With HSE, we obtain for a complex of substitutional aluminum on the silicon site and substitutional phosphorus on the silicon site in ZrSiO4 (I4_1/amd, no. 141) (most stable configuration of each charge state) (remark: the supercell may bias an open shell's anisotropy; not checked against measurements) a strain derivative of the defect formation energy, dE_f/dε, for biaxial tension in the (001) plane, q = +1, E_F at the VBM of -48 meV/%, a strain sensitivity of the defect formation energy under [100] uniaxial tensile stress, signed minimum over orientations (q = +1, Fermi level at VBM) of -57 meV/% and a maximum strain derivative of the defect formation energy over orientations, uniaxial tension along [100], charge state +1, Fermi level at the VBM of 12 meV/%.

With HISS, we obtain for substitutional scandium on the zinc site in zinc-blende ZnS (spin-polarized, total moment 0 μB at charge state +1 and 1 μB at charge state 0) (remark: such values missed their lab check) an E_em^vert (e⁻ capture, initial q = +1) of 0.34 eV, an E_abs for electron photoemission to the conduction band from q = 0 (vertical) of 1.16 eV, a vertical photoluminescence energy for hole capture at charge 0 of 2.77 eV and a vertical excitation energy from the VBM to the defect level, initial charge state +1 of 3.58 eV.

Calculations on the reaction B(CH3)3(g) → B(CH3)2* + CH3* (dissociative adsorption) at neighbouring atoms of two dimers in one row (bare Si and bare Si) on otherwise H-passivated Si(001)-2×1 surface (surface cell area 2.36 nm²) with RPBE//r2SCAN+rVV10 (remark: not checked against measurements) yield a binding energy before reaction (negative if bound) of 0.16 eV and an E_rxn (product vs. separated reactants) of -1.58 eV.

With r²SCAN, we obtain for an N dangling bond (backed by three Ga) with added F near the interface of HfO2 on GaN(0001) (1.2 Å into the GaN from interface 2, the N face, (000-1), of GaN against HfO2) (remark: one site in one model; the site was built around H, so may be tight; a lower structure may be missing; the passivant doesn't stay bonded at the defect; the defect moves or rebonds away from this site; its depth differs with its charge; not checked against measurements) an E_pass (vs. F2 molecules, E_F at GaN midgap, exothermic if negative) of -2.54 eV and a passivation energy ΔE_pass with HF as precursor and 1/2 H2 as by-product (negative = exothermic), E_F at midgap of GaN of 0.27 eV.

Calculations on the reaction Zr(MeCp)(CH3)* → Zr(MeCp)* + CH3* on Al-terminated D023-ZrAl3(110) with RPBE//rev-vdW-DF2 yield an activation energy (E_a) relative to the adsorbed reactant state of 0.39 eV.

With rev-vdW-DF2 on r2SCAN+rVV10 geometries, we obtain for one NH3 molecule in amorphous TiSi2O6 (remark: not checked against measurements; a learned potential made the glass; in some cells one of the path's saddles is unconfirmed, so the barrier may be too low, or a lower path may be missing, or counted from a lower form of the glass) a permeation energy barrier ΔE_perm (top of the easiest pathway through the glass, with the free gas as zero), median value for 5 cells of 0.48 eV and a median diffusion barrier over 5 cells (highest point on the lowest-barrier path through the glass, relative to the lowest-energy site) of 1.47 eV.

Calculations on ZnO (P63mc) with La on 1.39% of the Zn sites (5.9×10²⁰ cm⁻³) (periodic array of neutral dopants, at the undoped r2SCAN lattice, no spin-orbit coupling) with TASK on r2SCAN geometries (remark: the same calculation in HSE06 missed its lab check) yield an increase in the optical gap ΔE_g,opt (undoped host, rigid bands, equal electron density) of 0.882 eV, a rigid-band conductivity effective mass of the pure host at the same free-electron density of 0.398 m0 and an unscreened plasma energy of the undoped host in the rigid-band approximation at the same electron concentration of 1.43 eV.

With RPBE, we obtain for B at the bcc W Σ5(001) twist boundary (1.0 solutes per nm² of boundary) (remark: the same calculation in r2SCAN missed its lab check) a min. E_seg, E(most stable segregation site) − E(most stable site in bulk W) of -4.06 eV.

Calculations on a Ga atom (bonded to 5 O; 2.60 Å from the defect) at interstitial H (charge +1; as a hydroxyl; nearest metals Zn at 2.4 Å, Ga at 2.4 Å, Zn at 2.4 Å, Ga at 2.6 Å and Zn at 3.0 Å) in amorphous Ga-Zn oxide (Ga:Zn = 1:1) with LAK on r2SCAN geometries (remark: such values missed their lab check; a learned potential made the glass; the sign means little, as η is near 1) yield a ⁷¹Ga NMR quadrupolar coupling parameter C_Q of -12.8 MHz.

With LDA on r2SCAN+rVV10 geometries, we obtain for a Pca2_1 Hf0.5Zr0.5O2(111) ferroelectric capacitor with Pt(111) electrodes under short-circuit boundary conditions (6 cation planes thick, ordered alloy, fcc Pt strained to fit the film, abrupt single-domain model, polarization counted from cubic fluorite, with 1/2 N added for each outermost cation at its top interface, polarized away from the top interface) (remark: not checked against measurements; an electrode reconstructed; an electrode reconstructed in the reference capacitor; includes any change in the interface's reconstruction) a ΔE(stoichiometric → N-rich interface), with N taken from N2 at 0 K, uncorrected of 0.61 eV per N added.

With RPBE on r2SCAN geometries, we obtain for interstitial beryllium (Be_i) diffusion in Zr (P6_3/mmc, no. 194) (remark: not checked against measurements; activation energies built on it missed their lab check) a migration barrier in all three dimensions of 0.70 eV.

With HSE, we obtain for a complex of substitutional nitrogen on the oxygen site and substitutional nitrogen on the oxygen site in hexagonal La2O3 (P-3m1, no. 164) (charge -1, spin 1/2, on the O site with 6 La at a mean 2.73 Å and the O site with 4 La at a mean 2.39 Å, about Cs symmetry, nucleus: N with 6 La at 2.73 to 2.79 Å, 1 O at 3.07 Å and 1 N at 3.12 Å, part of the defect and with the most spin) (remark: this charge is never the stable one) a ¹⁴N A-tensor eigenvalue of smallest magnitude of -20.8 MHz, an intermediate-magnitude principal value of the ¹⁴N hyperfine tensor of -21.6 MHz, a ¹⁴N hyperfine A-tensor eigenvalue with the largest absolute value of 83.2 MHz and a core contribution to A_iso(¹⁴N) of -36.6 MHz.